First-principles data

[evGW0@r2SCAN] ZrAuIn (F-43m): theoretical VBM–CBM gap = 0.7 eV
[TASK] MgZn2S2Se (No. 119), strained +1.5% in shear between [110] and [001]: theoretical VBM–CBM gap = 3.7 eV
[LAK] ordered In0.8Al0.2P0.2Sb0.8 (No. 160) (remark: doubtful: so small a gap may close between the k-points): theoretical VBM–CBM gap = 0.1 eV
[evGW@r2SCAN] K2ZrCl2I4 (C2/m): theoretical VBM–CBM gap = 4.5 eV
[revPBE0] MgLu2GeO6 (No. 146), (0001) plane strained biaxially by -2.4%: theoretical VBM–CBM gap = 7.1 eV
[TM] NaFeO6Cl (P312): theoretical VBM–CBM gap = 0.4 eV
[LDA] Li3YP2 (P-3m1): theoretical VBM–CBM gap = 0.2 eV
[WC] gamma-titanium monoaluminide (No. 123), strained +3.6% in shear between [001] and [110]: theoretical VBM–CBM gap = 0.0 eV [measured: unstrained TiAl (phase not stated): band gap 0 eV (metallic, no gap)]